First-principles data

Q: What does r²SCAN+rVV10 give for a substrate-free Hf₀.₅Zr₀.₅O₂ film 8 cation layers thick, cut parallel to the (011) plane of the monoclinic P21/c crystal (Hf and Zr in alternate planes, with 1 × (O replaced by 2 F) on each face per 38 Å² cell) (remark: not checked against measurements)?
A: The diagonal component of the surface stress tensor along the 5.11 Å cell edge (tension positive) is -1.58 N/m, the tension-positive surface stress at right angles to the cell's 5.11 Å side is 1.92 N/m and the magnitude of the surface shear stress along the 5.11 Å cell edge is 0.01 N/m.